First-principles data

HSE06 on r2SCAN geometries predicts that an O atom (bonded to 2 Ga and 1 Zn; 3.29 Å from the defect) at interstitial H (charge -1; as a hydroxyl; nearest metals Ga at 2.5 Å, Ga at 2.8 Å, Ga at 2.8 Å, Ga at 2.8 Å and Zn at 3.2 Å) in a-GaZnO (Ga:Zn = 5:1) (remark: such values missed their lab check; a learned potential made the glass; metals trap two of the electrons) has a quadrupole coupling C_Q of ¹⁷O of 5.99 MHz.

HSE06 on r2SCAN geometries predicts that an O atom (bonded to 2 Ga and 1 Zn; 3.68 Å from the defect) at interstitial H (charge -1; as a hydroxyl; nearest metals Zn at 2.4 Å, Ga at 2.4 Å, Ga at 2.4 Å, Zn at 2.5 Å and Ga at 2.6 Å) in a-GaZnO (Ga:Zn = 2:1) (remark: such values missed their lab check; a learned potential made the glass; metals trap two of the electrons; includes a lasting rearrangement of the glass) has a quadrupole coupling C_Q of ¹⁷O of 5.96 MHz.

r2SCAN predicts that an O atom (bonded to 4 Zn; 3.68 Å from the defect) at an O vacancy (charge +2; the missing O was bonded to 3 In and 1 Zn; nearest metals In at 2.3 Å, In at 2.4 Å, In at 2.7 Å, Zn at 2.8 Å and Zn at 3.2 Å) in a-InZnO (In:Zn = 1:5) (remark: such values missed their lab check; a learned potential made the glass) has a quadrupole coupling C_Q of ¹⁷O of -1.99 MHz and a field-gradient asymmetry η of 0.34.

LAK on r2SCAN geometries gives an O atom (bonded to 3 Ga; 2.80 Å from the defect) at an O vacancy (charge 0; the missing O was bonded to 1 In and 2 Ga; nearest metals Ga at 1.4 Å, In at 2.0 Å, Ga at 2.7 Å, Ga at 2.9 Å and Ga at 3.3 Å) in a-InGaO (In:Ga = 1:5) (remark: such values missed their lab check; a learned potential made the glass) a quadrupole coupling C_Q of ¹⁷O of 3.85 MHz.

HSE06 on r2SCAN geometries gives an O atom (bonded to 3 In and 1 Ga; 3.30 Å from the defect) at an O vacancy with one H 4.2 Å away (charge -1; as H on metal; the missing O was bonded to 2 In and 2 Ga; the metals nearest to the vacant site are In at 1.6 Å, Zn at 1.8 Å, Ga at 1.9 Å, Ga at 3.1 Å and Ga at 3.6 Å) in amorphous 2:3:1 indium-gallium-zinc oxide (remark: such values missed their lab check; a learned potential made the glass; it may ionize in a larger cell; metals trap two of the electrons, and in HSE06 such forms are almost never as stable as charge +1) a quadrupole coupling C_Q of ¹⁷O of -1.86 MHz.

LAK on r2SCAN geometries predicts that an O atom (bonded to 3 In; 3.87 Å from the defect) at an O vacancy (charge +2; the missing O was bonded to 1 In and 2 Ga; nearest metals Ga at 2.6 Å, In at 2.7 Å, In at 2.9 Å, Ga at 2.9 Å and Ga at 3.5 Å) in amorphous In-Ga oxide (In:Ga = 2:1) (remark: such values missed their lab check; a learned potential made the glass; includes a lasting rearrangement of the glass) has a quadrupole coupling C_Q of ¹⁷O of 4.10 MHz.

r2SCAN with semicore states gives an O atom (bonded to 2 In and 2 Ga at 1.84 to 2.29 Å) in a-InGaO (In:Ga = 1:2) (defect-free, melt-quenched sample 3) (remark: such values missed their lab check; a learned potential made the glass) a quadrupole coupling C_Q of ¹⁷O of -3.54 MHz.

r2SCAN predicts that an O atom (bonded to 3 In and 1 Zn; 3.76 Å from the defect) at interstitial H (charge -1; as a hydroxyl; nearest metals In at 2.6 Å, In at 2.7 Å, Ga at 2.7 Å, In at 2.8 Å and In at 3.0 Å) in amorphous 2:1:2 indium-gallium-zinc oxide (remark: such values missed their lab check; a learned potential made the glass; it may ionize in a larger cell; metals trap two of the electrons, and in HSE06 such forms are almost never as stable as charge +1; includes a lasting rearrangement of the glass) has a quadrupole coupling C_Q of ¹⁷O of -3.09 MHz and a field-gradient asymmetry η of 0.68.

LAK on r2SCAN geometries predicts that an O atom (bonded to 3 In and 1 Zn; 3.63 Å from the defect) at an O vacancy (charge 0; the missing O was bonded to 1 In and 2 Zn; nearest metals Zn at 1.7 Å, In at 1.8 Å, Zn at 2.4 Å, In at 3.5 Å and In at 3.5 Å) in amorphous In-Zn oxide (In:Zn = 2:1) (remark: such values missed their lab check; a learned potential made the glass; includes a lasting rearrangement of the glass) has a quadrupole coupling C_Q of ¹⁷O of 1.46 MHz.

r2SCAN gives an O atom (bonded to 3 Ga; 2.86 Å from the defect) at an O vacancy (charge 0; the missing O was bonded to 2 Ga; nearest metals Ga at 1.4 Å, Ga at 1.6 Å, Ga at 2.7 Å, Ga at 3.6 Å and Ga at 3.6 Å) in amorphous Ga2O3 (remark: such values missed their lab check; a learned potential made the glass) a quadrupole coupling C_Q of ¹⁷O of 6.53 MHz and a field-gradient asymmetry η of 0.42.

LAK on r2SCAN geometries predicts that an O atom (bonded to 2 In and 2 Ga at 1.92 to 2.30 Å) in amorphous 3:2:1 indium-gallium-zinc oxide (defect-free, melt-quenched sample 5) (remark: such values missed their lab check; a learned potential made the glass) has a quadrupole coupling C_Q of ¹⁷O of -1.45 MHz.

LAK on r2SCAN geometries gives an O atom (bonded to 2 In and 2 Zn; 4.00 Å from the defect) at interstitial H (charge -1; as H on metal; nearest metals Zn at 1.6 Å, In at 1.9 Å, Zn at 2.1 Å, Zn at 2.6 Å and Zn at 3.2 Å) in a-InZnO (In:Zn = 1:2) (remark: such values missed their lab check; a learned potential made the glass; usually not the lowest form at this charge) a quadrupole coupling C_Q of ¹⁷O of 1.96 MHz.

HSE06 on r2SCAN geometries predicts that an O atom (neighbours Ga at 1.90 Å (which has 4 O), In at 2.15 Å (5 O), In at 2.32 Å (6 O), In at 2.32 Å (6 O); 2.04 Å from the defect) at an O vacancy (charge +2; the missing O was bonded to 2 In and 1 Ga; nearest metals Ga at 1.8 Å, In at 2.0 Å, In at 2.5 Å, In at 3.4 Å and Zn at 3.5 Å) in amorphous 3:1:1 indium-gallium-zinc oxide (remark: such values missed their lab check; a learned potential made the glass; includes a lasting rearrangement of the glass) has a quadrupole coupling C_Q of ¹⁷O of -2.69 MHz and a field-gradient asymmetry η of 0.35.

r2SCAN with semicore states predicts that an O atom (bonded to 3 Ga at 1.88 to 1.90 Å) in a-GaZnO (Ga:Zn = 1:1) (defect-free, melt-quenched sample 3) (remark: such values missed their lab check; a learned potential made the glass) has a quadrupole coupling C_Q of ¹⁷O of 5.32 MHz.

LAK on r2SCAN geometries gives an O atom (bonded to 1 In, 1 Ga and 2 Zn; 3.07 Å from the defect) at an O vacancy holding one H (charge -1; as H on metal; the missing O was bonded to 3 In; nearest metals In at 1.7 Å, In at 1.7 Å, In at 2.2 Å, Zn at 3.1 Å and Zn at 3.3 Å) in low-density amorphous InGaZnO4 (4.75 g/cm³) (remark: such values missed their lab check; a learned potential made the glass; it may ionize in a larger cell; metals trap two of the electrons, and in HSE06 such forms are almost never as stable as charge +1; the sign means little, as η is near 1) a quadrupole coupling C_Q of ¹⁷O of 3.22 MHz.

HSE06 on r2SCAN geometries gives an O atom (bonded to 1 Ga and 2 Zn; 3.51 Å from the defect) at an O vacancy with one H 4.0 Å away (charge -1; as H on metal; the missing O was bonded to 1 Ga and 2 Zn; the metals nearest to the vacant site are Zn at 1.4 Å, Zn at 1.7 Å, Ga at 2.1 Å, Ga at 3.1 Å and Zn at 3.2 Å) in a-GaZnO (Ga:Zn = 1:2) (remark: such values missed their lab check; a learned potential made the glass; metals trap two of the electrons, and in HSE06 such forms are almost never as stable as charge +1) a quadrupole coupling C_Q of ¹⁷O of 5.01 MHz.

LAK on r2SCAN geometries predicts that an O atom (bonded to 3 In and 1 Ga; 3.30 Å from the defect) at an O vacancy (charge 0; the missing O was bonded to 2 In and 1 Zn; nearest metals In at 2.0 Å, Zn at 2.3 Å, In at 2.6 Å, Zn at 2.6 Å and In at 3.0 Å) in amorphous 2:1:3 indium-gallium-zinc oxide (remark: such values missed their lab check; a learned potential made the glass; it may ionize in a larger cell) has a quadrupole coupling C_Q of ¹⁷O of -2.85 MHz.

HSE06 on r2SCAN geometries predicts that an O atom (bonded to 1 In and 2 Ga; 3.26 Å from the defect) at an O vacancy holding one H (charge -1; as H on metal; the missing O was bonded to 3 Ga; nearest metals Ga at 1.5 Å, Ga at 2.1 Å, Ga at 2.4 Å, Ga at 3.7 Å and Ga at 3.8 Å) in amorphous 1:4:1 indium-gallium-zinc oxide (remark: such values missed their lab check; a learned potential made the glass; metals trap two of the electrons, and in HSE06 such forms are almost never as stable as charge +1) has a quadrupole coupling C_Q of ¹⁷O of 4.11 MHz.